DFT results

2H-WSe2, Ta_W defect, 2H polytype, experimental lattice constants, charge state -1 by DFT (r2SCAN) => Bader charge of Se (mean over 6 atoms 2.6 Å from the defect's centre) -0.63 e, Bader charge of W (mean over 6 atoms 3.3 Å from the defect's centre) 1.05 e, Bader charge of Se (mean over 3 atoms 4.1 Å from the defect's centre) -0.56 e